{"compound": "Ge(111), with one H on each top Ge atom", "system": "etch step (*Ge)Si(OH)3 + HCl(g) → *GeH + SiCl(OH)3(g) (HCl breaking the last Si-Ge back bond), 1.25 nm² cell", "method": "r2SCAN+rVV10", "remark": "its k-points omit Γ, so the gap may be too wide", "E_LUMO − E_vac of the slab (after the step, any gaseous product desorbed) [eV]": -3.20}
{"compound": "(101) face of α-cristobalite (SiO2) bearing 4.9 single silanols (≡Si–OH) per square nanometre", "system": "reaction O-H* + Ti(OtBu)4 → O-Ti(OtBu)3* + tBuOH (first ligand exchange), simulation cell of area 1.63 nm²", "method": "HSE06-D3(BJ)//r2SCAN+rVV10", "vacuum-referenced LUMO level of the slab after the step and desorption of any gaseous product [eV]": -1.53}
{"compound": "Si(100)-2×1 fully terminated by H–Si–Si–H dimers", "system": "reaction Si-H* + Ti(OMe)4 → Si-Ti(OMe)3* + MeOH (ligand exchange on a hydrogen-ended surface), simulation cell of area 1.18 nm²", "method": "HSE06-D3(BJ)//r2SCAN+rVV10", "remark": "its k-points omit Γ, so the gap may be too wide", "vacuum-referenced LUMO level of the slab after the step and desorption of any gaseous product [eV]": -2.69}